amorphous SiO2 surface with an OH density of 4.1 nm⁻², reaction [C6H4N3]* + MoCl5 → Cl* + [C6H4N3]MoCl4 at a full inhibitor layer of benzotriazole (bound by benzotriazole + OH* → C6H4N3* + H2O; 2.1 per nm²), 1.45 nm² slab cell, gas phase at 10 Pa / transition-state theory on optB88-vdW//r2SCAN+rVV10 (remark: not checked against measurements; from a constrained structure, not a true saddle; one patch of a glass that a learned potential made; the slab has a lower form; with estimated vibrations) / log10 k_fwd (k_fwd in s⁻¹, adsorbed reactant) at 400 °C -1.8